Computed values

At the r²SCAN level, FePd12Ga3 (space group P4/mmm) shows a n(Fe 3d) per atom summed over filled states of 6.3, a Fe 3d-band center vs. EF (occupied states) of -4.03 eV, a n(Pd 4d) per atom summed over filled states of 9.3, a Pd 4d-band center vs. EF (occupied states) of -2.77 eV, a n(Ga 4s) per atom summed over filled states of 1.2 and a Ga 4s-band center vs. EF (occupied states) of -6.46 eV.
According to r²SCAN+rVV10, HfBa2SeS3 (space group Immm, orthorhombic) has a magnitude of e²qQ/h at the Hf site of 780 MHz, a frequency of the uppermost Hf NQR line of 165 MHz, a Vzz at the Se nucleus of -3.03 ×10²¹ V/m² and a ηQ(Se) of 0.82.
According to r²SCAN, Sn3Pt2 (space group P63/mmc, hexagonal) has a volume-specific absorption cross-section σ_abs/V of a small sphere in H₂O (400–700 nm) of 12 μm²/μm³ and a volume-specific absorption cross-section σ_abs/V of a small sphere in H₂O (700–1350 nm) of 4.9 μm²/μm³.
According to r²SCAN+rVV10, Ac3ONSe2 (space group C2/m, monoclinic) has a n(Ac 6d) per atom summed over filled states of 1.5, a centroid of the occupied Ac 6d PDOS (E_VBM = 0) of -2.28 eV, a n(Ac 5f) per atom summed over filled states of 0.4, a centroid of the occupied Ac 5f PDOS (E_VBM = 0) of -1.93 eV, a n(O 2p) per atom summed over filled states of 4.7 and a centroid of the occupied O 2p PDOS (E_VBM = 0) of -2.55 eV.